DFT results

Hf2TeSeS2, sheet, +0.5% biaxial strain in its plane by WC → electron affinity χ 4.93 eV
CoNiSi4 (space group P4/mmm, no. 123), under biaxial strain of -1% in the (001) plane by GFN1-xTB (tight binding) → softest optical mode frequency at q = 0 (negative if unstable) 48.34 cm⁻¹
BaNi2AsSb (space group I4mm), +1.5% uniaxial strain along [001] by GGA-PBEsol → ⟨ε⊥⟩ -0.441 %
willemite-II Si3N4 (space group I-43d), -3% biaxial strain in the (111) plane by MACE-MPA-0 (machine-learned potential) → strain energy Es 34.96 meV atom⁻¹, average in-plane stress (tensile positive) -19.85 GPa
MgZn4S5 (space group R3m), +3% biaxial strain in the (0001) plane by GGA-PBEsol → atomic volume 20.7 Å³/atom
Al2GaNSb2 (space group Imm2, no. 44) by PET-OMAD-S (machine-learned potential) → shear modulus (VRH average) 36.27 GPa, VRH-averaged elastic modulus E 92.67 GPa, Hill-averaged Poisson ratio 0.277, longitudinal acoustic velocity (polycrystalline average) 4.883 km/s, transverse sound velocity vt of the polycrystalline aggregate 2.710 km/s, elastic Debye temperature θD 323.9 K
ordered Si0.5Ge0.5 (space group R3m, no. 160), under biaxial strain of +1% in the (0001) plane by PET-MAD-S 1.6 (machine-learned potential) → softest optical mode frequency at q = 0 (negative if unstable) 100.4 cm⁻¹
WO3 (space group Pm-3m), +1.5% biaxial strain in the (110) plane by GGA-PBEsol → calculated energy gap 0.48 eV [measured: unstrained WO3 (phase not stated): band gap 2.7 eV (indirect, approximate)]
GaSc (space group Pm-3m, no. 221) by r²SCAN → density of states N(E) averaged over approximately EF ± 0.2 eV 0.409 states/eV per atom, average Fermi velocity 4.457 10⁵ m/s, shear modulus (VRH average) 36.33 GPa, VRH-averaged elastic modulus E 95.54 GPa, C11 101.8 GPa, C12 78.05 GPa
hydrogen (space group Cmmm, no. 65), under +0.75% shear between [010] and [100] by LDA (remark: doubtful: this method may have relaxed the cell to another structure than the given one) → electron effective mass m* 0.48 m_0
GaHg (space group P2_13, no. 198), uniaxial strain ε = +1% along [001] by GGA-PBE → atomic volume 23.2 Å³/atom
B2Ir3Mn2Pt3 (space group P4mm, no. 99) by MACE-MPA-0 (machine-learned potential) → ΔHf -0.10 eV atom⁻¹
EuGe2-type calcium disilicide by RPBE → density of states N(E) averaged over approximately EF ± 0.2 eV 0.177 states/eV per atom, average Fermi velocity 6.194 10⁵ m/s
ordered Sn2.5Ge0.5C2 (space group R3m, no. 160), pressure: 10 GPa by GGA-PBEsol → atomic volume 16.5 Å³/atom
LaO6TiY2 (space group P3m1, no. 156) by GGA-PBE → ΔHf -3.20 eV atom⁻¹
Hf2O6PbSr (space group P4/mmm, no. 123) by LDA → calculated smallest direct gap 3.339 eV
In2GaP3 (space group Cm), -1.5% biaxial strain in the (001) plane by LDA → unit-cell edge length a 6.856 Å, b 11.88 Å, unit-cell parameter c 7.014 Å, crystallographic density Dx 4.824 g/cm³, mean nearest-neighbour (NN) spacing 2.398 Å, shortest bond length from Ga to its first coordination sphere 2.342 Å
ordered Cd0.5Hg0.5Se (space group Pmn2_1, no. 31) by Stillinger-Weber (force field) → atomic volume 27.9 Å³/atom
Ga2AlP2As (space group P3m1), -3.6% biaxial strain in the (0001) plane, other dimensions held by GGA-PBE → hole eff. mass (directional harmonic avg.) 0.239 m_0, strain energy Es 35.54 meV atom⁻¹, average in-plane stress (tensile positive) -7.867 GPa
MnNa5O4 (space group Pmn2_1, no. 31), nonmagnetic calculation by HSEsol (remark: doubtful: it includes the strain energy of another functional's geometry) → energy referenced to the solution from a ferromagnetic initial guess 2500 meV per Mn atom
sodium antimonide (space group Pmm2, no. 25) by AM05 (remark: doubtful: it includes the strain energy of another functional's geometry) → ΔHf -0.19 eV atom⁻¹ [measured: Na3Sb (P63/mmc): formation enthalpy -219.5 kJ/mol (298 K)]
Zr2SeTe3 (space group P3m1) by rev-vdW-DF2 (remark: doubtful) → density of states N(E) averaged over approximately EF ± 0.2 eV 0.303 states/eV per atom
ordered Zr0.5Ti0.5Si (space group Cmmm, no. 65) by r²SCAN (remark: doubtful) → density of states N(E) averaged over approximately EF ± 0.2 eV 0.518 states/eV per atom
Mg2Pb3Se5 (space group I4/mmm) by optB88-vdW → electron effective mass m* 0.20 m_0